DFT results

When YInTe3 (space group Ama2) is calculated with r2SCAN+rVV10, the ΔH_f is -1.01 eV/atom.

When tetragonal SnAgYSb (space group P4/nmm) is calculated with r2SCAN, the ΔH_f is -0.60 eV/atom.

When orthorhombic PbBaOTe (space group Pnma) is calculated with r2SCAN+rVV10, the ΔH_f is -1.77 eV/atom.

We ran r2SCAN+rVV10 on monoclinic Pt5B2 (space group C2/c) and found that its ΔH_f is -0.18 eV/atom.

We ran r2SCAN+rVV10 on Ta5W11 (space group Pm) and found that its ΔH_f is -0.09 eV/atom.

We ran r2SCAN on monoclinic AlInTe3 (space group Cc) and found that its ΔH_f is -0.51 eV/atom.

When tetragonal Zr20Hf5C25N (space group I4) (no spin) is calculated with r2SCAN, the ΔH_f is -0.97 eV/atom.

We ran r2SCAN on hexagonal Zr5Si3N (space group P63/mcm) and found that its ΔH_f is -1.17 eV/atom.

When hexagonal CdZr2C (space group P63/mmc) is calculated with r2SCAN, the ΔH_f is -0.63 eV/atom.

We ran r2SCAN on trigonal AlCoFe (space group P3m1) and found that its ΔH_f is -0.29 eV/atom.

We ran r2SCAN+rVV10 on monoclinic NbAlCa2O6 (space group P21/c) and found that its ΔH_f is -3.36 eV/atom.

We ran PBEsol on hexagonal Al3Zr3C5 (space group P63/mmc) and found that its ΔH_f is -0.59 eV/atom.

We ran r2SCAN on triclinic Hg4Zn8O12H (space group P1) (no spin) and found that its ΔH_f is -1.11 eV/atom.

When tetragonal ZnHgMg2Se4 (space group I-42m) is calculated with r2SCAN, the ΔH_f is -1.00 eV/atom.

When monoclinic Ni2Zr6N (space group C2/m) is calculated with r2SCAN, the ΔH_f is -0.67 eV/atom.

When Sr2PBr (space group R-3m) is calculated with r2SCAN+rVV10, the ΔH_f is -1.83 eV/atom.

We ran HSE06 on half-Heusler MgLiSb and found that its ΔH_f is -0.68 eV/atom.

When orthorhombic FeTi63 (space group Fmm2) is calculated with PBEsol, the ΔH_f is 0.02 eV/atom.

We ran r2SCAN0 on triclinic Rh8Ga7MnF48 (space group P-1) and found that its ΔH_f is -2.52 eV/atom.

We ran r2SCAN+U on rhombohedral CoW3P6O24 (space group R3) and found that its ΔH_f is -2.28 eV/atom.

When MgB2C2 (space group I4/mcm) is calculated with r2SCAN, the ΔH_f is -0.08 eV/atom.

We ran r2SCAN on orthorhombic CuSc3N (space group Imma) and found that its ΔH_f is -1.00 eV/atom.

We ran r2SCAN on trigonal Cu5S4 (space group P3m1) and found that its ΔH_f is -0.23 eV/atom.

We ran r2SCAN on Co8Ni23Sn (space group P4/mmm) and found that its ΔH_f is 0.03 eV/atom.